- CsCl2 (space group R-3m): GGA-PBE formation energy -1.38 eV/atom
- Sc2C (space group P63mc): r²SCAN+rVV10 net magnetic moment 0.00 μB/atom